compound  symmetry  system  method  effective mass of electrons [m_0]
Al₄Mg₃N₈Zn₃  C2  uniaxial strain ε = +1.5% along [010]  r2SCAN meta-GGA  0.24
SrCaTi2O6  P4/mmm  on the lattice of SrCaZr2O6  LDA+U  0.74